Calculated properties

formula, theory, "dipole moment of the molecule, μ [D]", energy of the highest occupied molecular orbital [eV], computed energy difference between the LUMO and the HOMO [eV], ZPE [kJ/mol], "molar entropy under standard conditions of pressure, 298 K [J/(mol K)]", harmonic wavenumber of the strongest infrared band [cm^-1]
gaseous SiH3(NHMe), PBE0-D3(BJ), 1.23, -6.81, 6.56, 207.2, 306, 2160